A Na dopant on an Al site in InAl3As4 in P-43m, no. 215 (chemically ordered alloy, growth conditions giving the lowest formation energy, Δμ(Na) = -0.92 eV, Δμ(Al) = -1.14 eV with respect to elemental Na and Al) was studied in r²SCAN with HSE06 band edges (remark: the defect may not keep this charge in a larger cell; not checked against measurements), where its E_f(q = +2, E_F = E_VBM) equals 3.20 eV.
Within r²SCAN with HSE06 band edges, Pd on Mg's site in MgZn3Se4 in P-43m (an ordered alloy, in the growth that favours it most, with chemical potentials relative to the elements of -0.17 eV for Pd and -2.34 eV for Mg) (remark: not converged with the cell's size; not checked against measurements) is found to have an E_f(q = +2, E_F = E_VBM) of 0.99 eV.
A Bi dopant on a Te site in Mg3CdTe4 in P-43m, no. 215 (chemically ordered alloy, growth conditions giving the lowest formation energy, Δμ(Bi) = 0 eV, Δμ(Te) = -1.03 eV with respect to elemental Bi and Te) was studied in r²SCAN+rVV10 with HSE06 band edges (remark: the defect may not keep this charge in a larger cell; an unsure finite-size correction; not checked against measurements), where its E_f(q = +4, E_F = E_VBM) equals 1.07 eV.